PBEsol predicts that an Ir-for-Co substitution (Ir_Co) in Ta-Nb-Co compound TaNbCo (Fmmm, orthorhombic) (substitution level 1/12) has a density of states within about 0.4 eV of the Fermi energy of 0.959 states/eV per atom.
PBEsol gives a Pt-for-Ag substitution (Pt_Ag) in chalcopyrite GaAgS₂ (substitution level 1/8) (remark: doubtful: the moment doesn't fit the electron count, so bands are partly filled on this k-mesh) a net μ_spin per cell of 0.849 μB and a largest atomic spin magnetic moment of 0.374 μB.